Computed values

With r²SCAN, we obtain for an O atom (bonded to 2 In and 3 Zn at 2.07 to 2.60 Å) in non-crystalline In-Zn oxide of metal composition In:Zn = 1:2 (defect-free, quenched sample 1) (remark: such values missed their lab check; a learned potential made the glass) a ¹⁷O quadrupolar coupling constant C_Q of -2.65 MHz and a ηQ of 0.80.

With HISS, we obtain for aluminum substituting for hafnium in monoclinic hafnium oxide [P2₁/c] (net spin 1 μB at charge 0 and 0 μB at charge -1) (remark: the same atoms are lower as another defect; the host also self-traps holes; such values missed their lab check) a vertical photoionisation energy for hole release from charge state 0 of 3.02 eV.

Calculations on intact adsorbed CO on bare Ru(0001) (coverage 0.99 per nm²) with r2SCAN on r2SCAN+rVV10 geometries yield an adsorbate-modified work function of 5.27 eV.

With r²SCAN, we obtain for the complex formed by germanium substituting for aluminum and carbon substituting for oxygen in alpha-alumina (charge -1, C1 symmetry, local vibrational mode: the 2nd highest of 2) (remark: its lab check passed, but had no case like this) a ¹²C→¹³C isotope shift of the harmonic frequency for the defect's C atom of -28.3 cm^-1.

With r²SCAN, we obtain for niobium substituting for cobalt in CoSi (cobalt monosilicide) [P2₁3] (remark: it's magnetic in only some functionals) an Ω_rel (supercell size: 216 sites) of 14.6 Å³, a nearest defect atom–Si distance of 2.40 angstrom, a Q_Bader(Nb), defect atom of 0.81 e and a Nb defect site moment along the supercell's total magnetic moment of 0.50 Bohr magnetons.

With LDA, we obtain for wurtzite ZnO with Cd on 8.33% of the cation sites (stress-free, one quasi-random Zn44Cd4O48 cell) (remark: the same calculation in HSE06 missed its lab check) a computed band gap Eg (counting any defect levels) of 0.64 eV.

With GGA-PBEsol, we obtain for Zn-Nb codoped zincblende GaN with 25% and 12.5% of the cations replaced, respectively (stress-free, one quasi-random Ga30Zn12Nb6N48 cell) (remark: not checked against measurements) a unit-cell dimension a of 4.560 angstrom.

With r2SCAN on HSE06 geometries, we obtain for the complex formed by an oxygen interstitial defect and phosphorus substituting for silicon in β-silicon nitride (charge 0, spin 1/2, about Cs symmetry, nucleus: O with 1 P at 1.49 Å, part of the defect, 4.48 Å from the atom with the most spin) a CQ(¹⁷O) of -4.66 MHz and a net spin within the atom's Voronoi cell of 0.000 electrons.